Task: estimate the LDA result for Te₂Se (R3m) (remark: doubtful: the gap is so narrow that the bands may be inverted).
Answer: mh* (harmonic average over directions) 0.227 m0

Task: estimate the PBEsol result for NaMnCl₃ (R3̄) (remark: doubtful).
Answer: mh* (harmonic average over directions) 4.178 m0

Q: What does PBEsol give for La₃LuAl₄O₁₂ (Im3̄m) (remark: doubtful)?
A: The mh* (harmonic average over directions) is 0.847 m0.

Q: What does r2SCAN+D3(BJ) give for Zr₃SSe₅ (Cm)?
A: The mh* (harmonic average over directions) is 0.583 m0.

Task: estimate the PBEsol result for Fr4NaAg3S4 (C2/m).
Answer: mh* (harmonic average over directions) 1.092 m0, Voigt–Reuss–Hill shear modulus 5.98 GPa, aggregate Young's modulus Y (VRH) 15.77 GPa, ΔH_mix relative to FrAgS (Cmcm) and FrNaS (Cmcm) -1.385 meV atom⁻¹, Poisson's ratio (Hill) 0.320 and longitudinal sound velocity vl (polycrystalline) 2.014 km s⁻¹

Task: estimate the SOGGA11 result for Al2SnBr6 (R3).
Answer: mh* (harmonic average over directions) 1.458 m0

Task: estimate the vdW-DF-cx result for α-cristobalite GeO2 (P41212).
Answer: mh* (harmonic average over directions) 2.829 m0

Task: estimate the mTASK result for ordered SrTe₀.₅Se₂.₅ (Cmm2).
Answer: mh* (harmonic average over directions) 0.796 m0 and median photon energy hν for optical transitions 4.890 eV

Task: estimate the LDA result for CsScCdCl6 (P312) (remark: doubtful).
Answer: mh* (harmonic average over directions) 7.426 m0

Q: What does AK13 give for MgBe₅NiO₈ (Immm)?
A: The mh* (harmonic average over directions) is 1.308 m0.

Q: What does r2SCAN give for AlVO₄ (Cmcm)?
A: The mh* (harmonic average over directions) is 1.935 m0, the Voigt–Reuss–Hill shear modulus is 75.23 GPa, the aggregate Young's modulus Y (VRH) is 186.9 GPa, the Poisson's ratio (Hill) is 0.242, the longitudinal sound velocity vl (polycrystalline) is 7.790 km s⁻¹ and the transverse wave speed cT in a polycrystalline solid is 4.541 km s⁻¹.

Q: What does r2SCAN give for ZrHf₂SeS₅ (Cm)?
A: The mh* (harmonic average over directions) is 0.756 m0.